Computed values

Compound & Space group & System & Functional & Result \\
\hline
Sr2Pd3GaGe4 & C222 & - & DFT (PBEsol) & lattice constant a 6.070 Å; lattice constant b 6.083 Å; lattice constant c 10.56 Å \\
Hf2TiNbSi8 & C222 & Sc_Hf defect, 1 out of 8 & DFT (r2SCAN) & lattice constant a 4.935 Å; lattice constant b 8.458 Å; lattice constant c 8.705 Å; mean distance from the doped site to its 10 nearest neighbours 2.744 Å; change in volume per atom 0.113 % \\
BaPbHgO2Br2 & Cm & Cu_Hg defect, 1 out of 4 & DFT (r2SCAN) & lattice constant a 11.95 Å; lattice constant b 4.148 Å; lattice constant c 8.270 Å; mean distance from the doped site to its 2 nearest neighbours 1.845 Å; change in volume per atom -1.573 % \\
KInS & Cmcm & - & DFT (r2SCAN) & lattice constant a 3.954 Å; lattice constant b 14.89 Å; lattice constant c 6.065 Å \\
Mg3Pt12Ag & P4/mmm & - & DFT (r2SCAN) & lattice constant a 3.936 Å; lattice constant c 15.77 Å \\
CaMg2Cu2 & P-1 & - & DFT (PBEsol) & lattice constant a 4.014 Å; lattice constant b 5.176 Å; lattice constant c 5.543 Å; density 3.440 g/cm³; mean distance to the nearest neighbour 2.641 Å; mean distance from Ca to its 6 nearest neighbours 3.028 Å \\
cubic Laves phase TiCo2 & - & Sb_Ti defect, 1 out of 16 & DFT (PBEsol) & lattice constant a 6.568 Å; mean distance from the doped site to its 16 nearest neighbours 2.790 Å; change in volume per atom 0.681 % \\
Mn2FeNi & P4/mmm & - & DFT (r2SCAN) & lattice constant a 2.873 Å; lattice constant c 5.833 Å \\